Calculated properties

| Formula | Space group | Case | Functional | Remark | Result |
|---|---|---|---|---|---|
| zircon (ZrSiO4) | - | vacancy–hydrogen complex (V_O–H_i), charge -1, atom: O with 1 Si at 1.62 Å and 2 Zr at 2.25 to 2.34 Å, 4.1 Å from the defect | HSE06 ΔSCF on r2SCAN geometries | such values missed their lab check | O 1s core-level shift relative to the perfect crystal -0.75 eV |
| aqueous reaction S(O)2(OH)(OOH) + H16Si10 (SMILES [SiH2]1[SiH]2[SiH2][SiH]3[SiH2][SiH]1[SiH2][SiH]([SiH2]2)[SiH2]3) → H16OSi10 (SMILES O1[SiH2][SiH]2[SiH2][SiH]3[SiH2][SiH]1[SiH2][SiH]([SiH2]2)[SiH2]3) + H2SO4 | - | 1 mol dm⁻³ in pure water, undissociated forms, no explicit solvent | ωB97M-V/C-PCM//B3LYP-D4 | checked against only a few measurements | G(products) − G(reactants) at 25 °C -486.8 kJ/mol |
| alpha-Al2O3 | R-3c | Mg on Al's site, charge +1, spin 1, about C1 symmetry, nucleus: O with 4 Al at 1.88 to 2.04 Å, 7.21 Å from the atom with the most spin | HSE06 hybrid DFT | - | smallest-magnitude principal value of the ¹⁷O hyperfine tensor 3.80 MHz; intermediate-magnitude principal value of the ¹⁷O hyperfine tensor 3.82 MHz; ¹⁷O A-tensor eigenvalue of largest magnitude -42.7 MHz; core contribution to the ¹⁷O Fermi contact term 13.0 MHz |
| 4H-carborundum | P63mc, #186 | interstitial platinum atom (Pt_i), 4H polytype, charge -1, spin 1/2, about C1 symmetry, nucleus: Pt with 3 C at 2.01 to 2.30 Å and 5 Si at 2.13 to 2.60 Å, part of the defect, 2.13 Å from the atom with the most spin | DD-PBE0 on HSE06 geometries | transition-metal guests' couplings missed their lab check | isotropic hfcc for ¹⁹⁵Pt -29.7 MHz; axial component (A_∥ − A_iso)/2 of the ¹⁹⁵Pt hyperfine tensor 19.4 MHz |
| rock-salt MgO with 2 Sc for Mg and 1 Mg vacancy in 16 formula units | - | lowest arrangement found, stress-free, space group Fmm2, pseudocubic axes a ≤ b ≤ c, single domain at 0 K and fixed strain | r2SCAN+rVV10 with PBEsol's Born charges and ε∞ | not checked against measurements; r2SCAN+rVV10 misses the rise in permittivity seen in real (Be,Mg)O films | relative permittivity ε_r in the c direction from the D–E chord between ±1 MV/cm 11.7; change in c-axis polarization from 0 to 1 MV/cm 0.95 μC cm⁻²; c-axis energy storage density (ESD) at 1 MV/cm 0.47 J/cm³ |
| a single Ge adatom on Si(100)-(2×1), with one H on each dimer atom | - | - | transition-state theory on HSE06//r2SCAN+rVV10 | the same calculation in r2SCAN+rVV10 missed its lab check on barriers; the prefactor is assumed, and may be tenfold off | k_hop,2 per path, second-easiest direction (T = 25 °C) 3e-11 s⁻¹; k_hop,2 per path, second-easiest direction (T = 100 °C) 1.8e-06 s⁻¹; k_hop,2 per path, second-easiest direction (T = 250 °C) 0.57 s⁻¹; k_hop,2 per path, second-easiest direction (T = 400 °C) 660 s⁻¹ |
| bulk BAs (F-43m) in which Te substitutes for 6.25% of the As (N_Te = 2.3×10²¹ cm⁻³) | - | periodic charge-neutral doping, pristine r2SCAN lattice constants, SOC not included | LAK on r2SCAN geometries | not checked against measurements | Fermi level position with respect to the conduction band edge (E_F − E_c) 0.434 eV |
| aluminium nitride | P63mc, #186 | S replacing N at a screw-type threading dislocation with a c-type Burgers vector, Burgers vector b = [0001], ξ ∥ [0001], most stable core structure found, defect spacing of 10.0 Å along the dislocation line | r2SCAN meta-GGA | not checked against measurements | +1/0 charge-state transition energy at the dislocation core, referenced to the bulk valence band edge 3.16 eV |
| ZrO2 in the polar orthorhombic Pca2_1 phase | - | (011) film, biaxial strain ε = +3%, uniform switching, oxygen passing through the cation planes via the Pbcm structure | r2SCAN meta-GGA | not checked against measurements | polarization switching barrier 147.8 meV per formula unit; spontaneous polarization P_s (half the switched charge along c) 75.8 μC cm⁻² |
| Mg_i in a-C:H with 36 at.% H | - | net charge +1, Fermi energy at midgap, cell average over ground-state sites | PBEsol on r2SCAN geometries | not checked against measurements; the glass is a bond-switching model; charge or spin leaves the guest in some cells | E_sol (ref. bulk Mg) 1.65 eV; solution energy relative to a free Mg atom -0.07 eV |
| CH3* + O* → CH2* + OH* on Rh(100) | - | - | RPBE//rev-vdW-DF2 | - | E_act vs. separately adsorbed reactants 0.98 eV |
| hafnium orthosilicate | I41/amd, #141 | titanium–vacancy complex (Ti_Hf–V_O), charge -1, spin 1/2, about Cs symmetry, nucleus: Hf with 7 O at 2.09 to 2.27 Å, 3.63 Å from the atom with the most spin | PBEsol on HSE06 geometries | hardly checked against measurements for such a metal; the isotropic part lacks core polarization | ¹⁷⁷Hf Fermi contact hyperfine interaction -2.55 MHz; axial part (A∥ − A_iso)/2 of the ¹⁷⁷Hf hyperfine tensor -0.16 MHz |
| sinoite (disilicon dinitride oxide) | - | nickel on the silicon site (Ni_Si), charge -1, spin 3/2, about C1 symmetry, nucleus: N with 2 Si at 1.68 Å and 1 Ni at 1.87 Å, 1.87 Å from the atom with the most spin | HSE06 hybrid DFT | - | ¹⁴N HFC principal value A_ii (lowest in magnitude) 7.49 MHz; principal component of A(¹⁴N) with the second-largest magnitude 10.0 MHz; largest-magnitude principal component of the nitrogen-14 hyperfine interaction 15.2 MHz; core-polarization correction to the ¹⁴N Fermi-contact hyperfine coupling -2.99 MHz |
| atomistic model 4 of SiO2 on the basal planes of 4H-SiC | - | Si atom (bonded to 1 F at 1.64 Å and 4 O at 1.68 to 1.74 Å; bonded to the added F; 2.4 Å into the amorphous SiO2 from the interface at the Si face (0001) of 4H-SiC) at a regular C-C bond with added F (charge -1; 0.2 Å into the 4H-SiC from the interface at the Si face (0001) of 4H-SiC) in a stack | PBEsol ΔSCF on HSE06 geometries | atoms' shifts narrowly missed their lab check; one small model of the interface; the passivant doesn't stay bonded at the defect; the frozen core made Si's shifts 12% too large in test molecules | Si 2p core-level shift (CLS) referenced to the same atom in the defect-free cell -1.00 eV; initial-state part of the defect-induced Si 2p BE shift (same atom, with vs. without the defect) -0.96 eV; Si 2p ΔBE, final-state part (with defect minus without, same atom) -0.04 eV |
| non-crystalline In–Ga–Zn oxide with [In]:[Ga]:[Zn] = 1:3:6 | - | O atom (neighbours Ga at 1.77 Å (which has 4 O), Zn at 1.92 Å (4 O), Zn at 2.11 Å (4 O); 2.22 Å from the defect) at an O vacancy holding one H (charge +1; as H on metal; the missing O was bonded to 2 Ga and 2 Zn; nearest metals Zn at 1.8 Å, Ga at 1.9 Å, Ga at 2.4 Å, Zn at 2.4 Å and Ga at 3.5 Å) | LAK on r2SCAN geometries | such values missed their lab check; a learned potential made the glass | oxygen-17 quadrupolar coupling C_Q -3.93 MHz; quadrupolar asymmetry 0.77 |
| Si0.5Ge0.5(100)-(2×1), with one H on each dimer atom, then modified (H replaced by Cl: 6.5 per nm²) | - | recoil ejection of SiCl from the surface, kick along the outward normal to the group SiCl as a whole, which has 3 Si-Ge bonds to the surface and whose Si lies 2.03 Å below the highest atom, 1.22 nm² cell at 0 K, one trajectory after a recoil of 7.543 eV | r2SCAN molecular dynamics | - | backward pull on the SiCl unit 12.48 fs into the trajectory 3.44 eV/Å; backward pull on the SiCl unit 24.47 fs into the trajectory 4.25 eV/Å; backward pull on the SiCl unit 38.27 fs into the trajectory 2.31 eV/Å; backward pull on the SiCl unit 59.07 fs into the trajectory 0.93 eV/Å; backward pull on the SiCl unit 79.01 fs into the trajectory 0.74 eV/Å; backward pull on the SiCl unit 101.24 fs into the trajectory 0.68 eV/Å |
| wurtzite AlN with Si on 6.25% of the cation sites and compensating vacancies on 2.08% of the cation sites | - | (0001) film at -2% biaxial strain, one quasi-random Al44Si3N48 cell, lowest unconstrained path found for polarization reversal in 48 formula units | r2SCAN+rVV10 | - | volume per cation at the transition state 20.36 Å³; c/a ratio at the saddle point 1.686; calculated electronic band gap (at the transition state) 3.47 eV |
| ordered AlSb0.5As0.5 | P-4m2, #115 | chlorine on the arsenic site (Cl_As), chemically ordered alloy | r2SCAN+rVV10 with HSE06 band edges | - | maximum stable charge state, q_max 2 e; lowest stable charge state q 0.00 e |
| monoclinic gallia | - | indium–lithium complex (In_Ga–Li_Ga), charge -2, on the Ga site with 6 O at 1.94 to 2.07 Å, atom: Li with 6 O at 1.97 to 2.29 Å, part of the defect | HSE06 ΔSCF on r2SCAN geometries | such values missed their lab check, which had only other elements | Li 1s core-level binding energy shift relative to substitutional Li on the Ga site in charge state -2 0.02 eV |
| α-cristobalite SiO2(101) with 4.9 single silanols per nm² | - | gain peak (mostly the O-H stretch of hydrogen-bonded OH bonded to Si) in the infrared difference spectrum (after less before, reacting groups only, field normal to the surface, 20 cm-1 line width) of the step O-HfCl3* + Me2NNH2 → O-HfCl2(NHNMe2)* + HCl (earlier: HfCl4 binds at O-H and loses Cl as HCl), 1.6 nm² cell | r2SCAN+rVV10 | such values missed their lab check in r2SCAN+rVV10; the product may have lower forms | band position (harmonic approximation) 3653 cm-1 |
| Si(OSiH3)2(SiH3)-H cluster (model of silicon's native oxide) with its Si-H bond oxidized by H2SO5 in water | - | 1 mol dm⁻³ preassociated etchant, 3 further water molecules treated explicitly, oxidation in more than one elementary step | LC-ωPBE-D3(BJ)/SMD//B3LYP-D4 | this method missed its lab check; the change with temperature is unreliable | decadic logarithm of the Eyring–Polanyi rate per bond in s⁻¹ at 80 °C with the pre-formed etchant complex at 1 mol dm⁻³ -7.9; decadic logarithm of the Eyring–Polanyi rate per bond in s⁻¹ at 130 °C with the pre-formed etchant complex at 1 mol dm⁻³ -6.7 |
| orthorhombic lead zirconium oxide | - | iron on the zirconium site (Fe_Zr) | r2SCAN with HSE06 band edges | less sure for a partly filled d or f shell; a charge may not be stable; the host's gap is unsure; this method missed its lab check | (+/0) CTL above the VBM 0.68 eV; (+/0) CTL below the CBM 3.18 eV; (0/-) CTL above the VBM 0.84 eV; (0/-) CTL below the CBM 3.01 eV; (2-/3-) CTL above the VBM 3.65 eV; (2-/3-) CTL below the CBM 0.21 eV |
| tetragonal strontium titanium oxide | I4/mcm, #140 | strontium monovacancy (V_Sr), total magnetic moment 1 μB for q = -1 and 0 μB for q = -2 | DD-r2SCAN | one charge is never the lowest (negative U); depends on the cell's size; may include a distortion of the host itself; such values missed their lab check | effective harmonic phonon energy of the q = -1 potential energy curve in the -1/-2 configuration coordinate diagram 22 meV; Franck–Condon relaxation energy in charge state -2 after a vertical transition from charge state -1 1.42 eV; electron–phonon coupling strength (Huang–Rhys factor) in charge state -2, from the geometry of charge state -1 51; effective harmonic phonon energy of the q = -2 potential energy curve in the -1/-2 configuration coordinate diagram 23 meV; 0 K emission peak width (FWHM) for capture of a CBM electron by the -1 charge state 0.52 eV |
| third transition state (TS3) in the aqueous H2O2 oxidation of the Ga-As bond of the Ga(OH)2(H2O)-AsH2 cluster model of GaAs | - | 1 further explicit water, etchant at 1 mol/L, multistep oxidation; at this point: As-O forms, Ga-As breaks, O-O breaks and H transfer | ωB97M-V/SMD//B3LYP-D4 | probably too high, as this functional overestimates saddles with a long O-O bond | Ga-As Wiberg bond order (bond to the leaving group) 0.22; central Ga atomic charge (IAO) 1.30 e; IAO charge on the leaving As 0.44 e |
| the reaction Ir(CH2CHCH2)(CO)3(g) + 17/4 O2(g) → Ir(s) + 3 CO2(g) + 3 CO(g) + 5/2 H2O(g) | - | - | CCSD(T) with measured sublimation enthalpies | - | ΔH_rxn(298 K) -17.86 eV |
| Ge-doped α-Ga2O3 (space group R-3c), 1.56% Ge on the Ga sublattice, 6.5×10²⁰ cm⁻³ | - | periodic charge-neutral doping, pristine r2SCAN lattice constants, SOC not included | r2SCAN meta-GGA | the same calculation in HSE06 missed its lab check | electron optical mass parallel to c for the rigid-band host at equal carrier concentration 0.385 m_0; conductivity effective mass perpendicular to c (pristine host, rigid-band model, same electron density) 0.368 m_0 |
| non-crystalline In–Ga–Zn oxide with [In]:[Ga]:[Zn] = 3:2:1 | - | O atom (bonded to 1 In, 1 Ga and 2 Zn; 2.80 Å from the defect) at interstitial H (charge +1; as a hydroxyl; nearest metals Ga at 2.4 Å, Zn at 2.4 Å, Zn at 2.6 Å, In at 2.6 Å and In at 2.7 Å) | HSE06 on r2SCAN geometries | such values missed their lab check; a learned potential made the glass | oxygen-17 quadrupolar coupling C_Q -2.15 MHz |
| wolfram | Im-3m, #229 | O occupying an interstitial site at a ⟨100⟩ dislocation of edge character, b = ⟨100⟩, line direction ⟨011⟩, slip plane (011), defect spacing of 8.9 Å along the line | GGA-PBEsol | - | nearest-neighbor distance of O in the bulk 1.94 angstrom; Löwdin atomic charge on O (bulk) -0.46 e |
| tetragonal (P42/nmc) HfO2 with Nd on 6.25% of the cation sites and compensating vacancies on 1.56% of the O sites | - | clamped to the polar phase's (001) plane at -2% biaxial strain, in its own lowest orientation, one quasi-random Hf30Nd2O63 cell | r2SCAN+rVV10 | this method missed its lab check; the tetragonal cell is distorted, and is tetragonal only on average | energy referenced to the polar Pca21 film 36.3 meV per formula unit |
| surface reaction CH2NH2_ads → CH2_ads + NH2_ads at the Co/Si-terminated (110) surface of CoSi2 | - | - | RPBE//rev-vdW-DF2 | not checked against measurements | ΔE_r (each adsorbed species calculated separately) -0.83 eV |
| bare (110)-oriented molybdenum surface | - | C atom (bonded to 2 H, C and Si) of intact adsorbed Si(nPr)(OMe)3, adsorption density 0.65 nm⁻² | PBEsol ΔSCF on r2SCAN+rVV10 geometries | not checked against measurements; at best metastable, as a reacted form is lower; the hole is probably overscreened in this small cell; a charge-transfer final state, so the main line may lie higher | core-level C 1s binding-energy shift (relative to C bonded to 2 H, C and Si in gaseous Si(nPr)(OMe)3, after adding the adsorbate-free surface's work function) 0.77 eV |
| diffusion of the pair of substitutional P and a vacancy on Al sites along the Σ11 (113)[1-10] symmetric tilt grain boundary in L12 Al3Sc | - | - | RPBE | not checked against measurements; a lower path may exist | migration energy along [1-10] 1.27 eV; migration energy along [33-2] 1.38 eV; lowest activation energy for migration along the boundary minus that in the bulk 0.19 eV; migration barrier in the easiest direction minus the bulk's, plus the segregation energy -0.37 eV |